Calculated properties

| Compound | Symmetry | Theory | Interband ε2 (3 eV) | Interband ε2 (5 eV) |
|---|---|---|---|---|
| tetragonal ordered SrMg0.5Zn3.5 | P-4m2 | r2SCAN | 7.4 | 3.3 |